Q: What does r2SCAN+rVV10 give for Sc₂SnTe (space group I4₁/amd)?
A: The ρ_calc is 5.51 g/cm^3, the energy relative to the most stable decomposition products is 36 meV/atom, the E_coh per atom is 4.64 eV atom⁻¹ and the DOS at E_F is 0.18 per eV per atom.

Task: estimate the r2SCAN+rVV10 result for B2SO6 (space group P21/c).
Answer: ρ_calc 2.38 g/cm^3, energy relative to the most stable decomposition products 34 meV/atom and E_coh per atom 5.61 eV atom⁻¹

Q: What does r2SCAN meta-GGA give for Mg₈B₁₂O₂₅Te (space group P4̄3m)?
A: The ρ_calc is 3.14 g/cm^3, the energy relative to the most stable decomposition products is 56 meV/atom and the E_coh per atom is 6.15 eV atom⁻¹.

Q: What does r2SCAN meta-GGA give for Ca₃PbS₄ (space group P2₁/m)?
A: The ρ_calc is 3.92 g/cm^3, the energy relative to the most stable decomposition products is 17 meV/atom and the E_coh per atom is 4.60 eV atom⁻¹.

Q: What does r2SCAN+rVV10 give for Zn₂₃SiSe₁₈S₆ (space group Cm)?
A: The ρ_calc is 4.98 g/cm^3, the energy relative to the most stable decomposition products is 52 meV/atom and the E_coh per atom is 3.10 eV atom⁻¹.

Q: What does r2SCAN meta-GGA give for TbPt₃H (space group R3m)?
A: The ρ_calc is 16.94 g/cm^3, the energy relative to the most stable decomposition products is 2 meV/atom and the DOS at E_F is 0.03 per eV per atom.

Q: What does r2SCAN+rVV10 give for Na₄TiTeSe₃ (space group P2₁)?
A: The ρ_calc is 3.60 g/cm^3, the energy relative to the most stable decomposition products is 19 meV/atom and the E_coh per atom is 3.48 eV atom⁻¹.

Task: estimate the r2SCAN+rVV10 result for RbInO₂ (space group I4̄2d).
Answer: ρ_calc 5.14 g/cm^3 and E_coh per atom 4.02 eV atom⁻¹